Computed values

Within PBEsol, TaW3 [Cmmm] is found to have a mean density of states in a window of roughly ±0.2 eV centred on EF of 0.378 states/eV per atom, an avg. Fermi velocity vF of 7.481 10⁵ m/s, a GH of 131.8 GPa, a Hill Young's modulus EH of 344.0 GPa, an unscreened plasma energy averaged over polarisation directions of 6.697 eV and a direction-averaged resistivity scaling figure of merit (ρ0λ) of 10.08 10⁻¹⁶ Ω m². ZrMoSi [P-62m] was studied in TPSS, where its mean density of states in a window of roughly ±0.2 eV centred on EF equals 1.061 states/eV per atom. Sn3As2 [Pn-3m] was studied in LAK, where its mean density of states in a window of roughly ±0.2 eV centred on EF equals 0.325 states/eV per atom. Cu4MgGa [P-6m2] (at 10 GPa) was studied in PBEsol, where its mean density of states in a window of roughly ±0.2 eV centred on EF equals 0.214 states/eV per atom.